At the hybrid DFT (HSE06) level, an O vacancy plus 2 H near the a-SiO₂/a-InGaZnO₄ heterointerface, model 2 (0.5 Å into the amorphous InGaZnO4 from interface 1) (remark: one site in one model; includes a wider rearrangement of the stack; a lower structure may be missing; the passivant doesn't stay bonded at the defect; a nearby site is lower; a lower state of another sort isn't counted; an unsure charge correction; not checked against measurements) shows a reaction energy of passivation with H₂ as the atomic reservoir, EF at midgap of amorphous InGaZnO₄ (negative if exothermic) of -2.96 eV.
According to HISS, the N_Si–H complex near the Si(001)/SiO₂ interface (2.8 Å into the Si from interface 1) (remark: one site in one model; includes a wider rearrangement of the stack; not checked against measurements) has a reaction energy ΔE for passivation with a reservoir of H₂ molecules (Fermi level in the middle of the silicon band gap, negative when exothermic) of -1.04 eV.